## K2NiF4-type Ca2GeO4, Ni substitutional on Ge
r²SCAN, against HSE06's band edges results
defect's acceptor level, above the valence-band top: 1.92 eV
defect's deepest level, from the nearer band edge: 2.50 eV